Simulation summary

At the r2SCAN+rVV10 level, a Ti atom (bonded to 4 Cl, and to Co of the surface) of intact adsorbed TiCl4 on bare Co(0001) (coverage 1.19 per nm²) shows a smallest bond length d(Ti–Cl) of 2.37 Å, a largest bonded Ti–Cl distance of 2.51 Å, an adsorbate–surface Ti–Co bond length of 2.13 Å and a vertical position with respect to the top non-H surface atom prior to adsorption of 1.9 Å.